Calculated properties

electron-impact ion-pair formation of Be⁺ and Cl⁻ from gas-phase BeCl | B2GP-PLYP-D3(BJ)//ωB97X-D3(BJ) (remark: not checked against measurements) | thermochemical threshold energy at 0 K: 9.45 eV
Mo_i in a-SiCN:H ([H] = 39 at.%), charge +3, Fermi level at mid-gap, mean over cells' lowest sites | PBEsol on r²SCAN geometries (remark: not checked against measurements; the glass is a bond-switching model; the glass settled further in some cells; this method may prefer other sites) | solution energy (against bulk Mo): 7.59 eV | solution energy (against a free Mo atom): 0.47 eV
tetragonal ordered Ge<sub>0.25</sub>Si<sub>0.75</sub> (space group P-4m2, tetragonal), bromine-for-germanium substitution (Br<sub>Ge</sub>), an ordered alloy | DD-RSH-CAM (remark: this method missed its lab check) | transition level above valence band (+1/0): 0.73 eV | transition level below conduction band (+1/0): 0.17 eV
aqueous complexation reaction [Ce(H<sub>2</sub>O)<sub>8</sub>]³⁺ + H<sub>3</sub>SiO<sub>4</sub>⁻ = [Ce(H<sub>3</sub>SiO<sub>4</sub>)(H<sub>2</sub>O)<sub>7</sub>]²⁺ + H<sub>2</sub>O, ligand, in any protonation state: silicate | r²SCAN-D4/SMD//B3LYP-D4 with no outer waters (remark: the same calculation in ωB97M-V/SMD missed its lab check; the method's mean absolute error on like measurements is 8.8 log units; Ce's f orbital was held fixed, which can move it by several kJ/mol) | log10 of the binding constant at 25 °C: 12.7
the gas-phase dissociative electron attachment e⁻ + GeHI2 → GeI2 + H⁻ | PBE0-D3(BJ)//ωB97X-D3(BJ) (remark: not checked against measurements) | thermochemical threshold energy at 0 K: 0.90 eV
low-density a-InGaZnO<sub>4</sub> (ρ = 5.24 g/cm³), Zn atom (neighbours O at 1.91, 1.98 and 2.06 Å; nearest metal Ga at 2.83 Å; 2.35 Å from the defect) at an O vacancy holding one H (charge 0; as H on metal; the missing O was bonded to 2 In and 2 Zn; nearest metals In at 2.1 Å, Zn at 2.4 Å, In at 2.4 Å, Zn at 2.6 Å and Ga at 4.1 Å) | LAK on r²SCAN geometries (remark: not checked against measurements; a learned potential made the glass; the isotropic part lacks core polarization; this form is never the stable one in HSE06) | isotropic ⁶⁷Zn hyperfine coupling: 62.6 MHz | principal ⁶⁷Zn hyperfine value (smallest in size): 54.5 MHz | principal ⁶⁷Zn hyperfine value (middle in size): 58.7 MHz | principal ⁶⁷Zn hyperfine value (largest in size): 74.5 MHz
monoclinic HfO<sub>2</sub> (space group P2<sub>1</sub>/c, monoclinic), (100) cleavage, baddeleyite structure, axes a < b < c, β = 100°, cut between atomic planes 0.72 Å apart, with O outermost on both sides | DFT-r2SCAN | rigid separation energy (at a rigid opening of 1.4 Å): 4.015 J/m² | rigid separation energy (at a rigid opening of 1.9 Å): 4.527 J/m² | rigid separation energy (at a rigid opening of 2.6 Å): 4.818 J/m² | rigid separation energy (at a rigid opening of 3.6 Å): 4.940 J/m² | rigid separation energy (rigidly separated, far apart): 4.973 J/m²
metal–insulator–metal stack of a-SiO<sub>2</sub> between TaN(001) electrodes, with 4.0 more O atoms per nm² | DFT-r2SCAN (remark: one small model of the interface) | number of Bader electrons gained by the electrode per interface area: -4.88 per nm²